Computed values

## monoclinic La-Cu-Ga compound La2Cu2Ga (C2/m), Au-on-Cu substitution, 1 of 14 replaced
r2SCAN+D4 results
remark: doubtful: it includes the strain energy of another functional's geometry
substitution energy E_sub: -1.1 eV

## Ca3AgIn2 (P4/mmm), (110) surface, 7.8 Å film
PBEsol results
remark: doubtful
DOS within ~0.2 eV of EF: 0.636 states/eV per atom

## triclinic tantalum tin platinum sulfide TaSnPtS6 (P1)
r2SCAN+rVV10 results
remark: doubtful: the cell's symmetry or starting geometry may have kept it from a lower structure
unit-cell edge length a: 3.537 angstrom
unit-cell edge length b: 5.699 angstrom
cell length c: 9.550 angstrom

## orthorhombic iridium copper boride IrCuB (Fdd2), neutral antisite Ir on the B sublattice, supercell of 24 atoms
vdW-DF3-opt1 results
DOS within ~0.4 eV of EF: 0.424 states/eV per atom

## Ca4PAsBr2 (P2/m), I substituting for Br (site 2 of 2), 1 in 8
HSE06 results
calculated width of the largest electronic gap close to EF: 2.246 eV
calculated E_LUMO − E_HOMO: 2.246 eV

## hexagonal Nb3Ti3GeSi2 (10-10) (P-62m), t_film = 5.9 Å
PBEsol results
DOS within ~0.2 eV of EF: 1.244 states/eV per atom

## trigonal Ir-Rh-Co-Cu compound IrRhCoCu (11-20) (P3m1), t_film = 5.3 Å
r2SCAN results
DOS within ~0.2 eV of EF: 0.782 states/eV per atom
spin polarization ratio near the Fermi energy: -58.78 %
largest on-site spin moment: 2.292 Bohr magnetons

## orthorhombic Al2GaBP4 (Amm2), Pb-on-Al substitution, 1 of 8 replaced
PBEsol results
substitution energy E_sub: 2.6 eV

## tetragonal Pt-Pd-Zn compound Pt4Pd4Zn (100) (I4/mmm), t_film = 8.2 Å
vdW-DF2 results
DOS within ~0.2 eV of EF: 1.369 states/eV per atom

## orthorhombic AgHS (Ama2), Se-on-S substitution, 1 of 8 replaced
HSE06 results
remark: doubtful: it relaxed to a cell whose proportions differ from the given one's by over 8%
calculated width of the largest electronic gap close to EF: 1.808 eV
calculated E_LUMO − E_HOMO: 1.808 eV

## V11Mo (Immm)
r2SCAN results
calculated band-gap energy: 0.0 eV

## LaCuO3 (Pbcm), (010) surface, 12.6 Å film
r2SCAN results
valence band maximum below the vacuum level: 4.9 eV

## tetragonal niobium platinum silicide Nb2PtSi2 (P4/mbm), neutral Nb vacancy defect, supercell of 30 atoms
rev-vdW-DF2 results
DOS within ~0.4 eV of EF: 0.507 states/eV per atom

## monoclinic silver copper tin telluride AgCuSnTe3 (P2_1/m), neutral antisite Cu on the Te sublattice (next to 3 Ag, 2 Sn and 1 Te), 24-atom supercell, elemental reference states
HSE06 results
remark: doubtful: it includes the strain energy of another functional's geometry
defect formation energy: 0.4 eV

## ScGaAl (Pnma), (001) surface, 7.9 Å film
BEEF-vdW results
DOS within ~0.2 eV of EF: 0.633 states/eV per atom

## orthorhombic rhodium germanide Rh5Ge3 (100) (Pbam), t_film = 13.5 Å
HSE06 results
calculated band-gap energy: 0.0 eV
experiment: bulk Rh5Ge3 (Pbam): band gap 0 eV (a metal, no gap)